DFT results

According to HSE06, C8H10F3N3O3 (P-1, #2) has a calculated energy gap of 4.46 eV.

At the r²SCAN+rVV10 level, LiBaLaSe3 (Cmcm, #63) shows a calculated energy gap of 2.08 eV.

At the r²SCAN+rVV10 level, RbLiCeCl6 (P-31c, #163) shows a calculated energy gap of 1.95 eV.

According to HSE06, K2Li(NH2)3 (P42/m) has a calculated energy gap of 3.62 eV.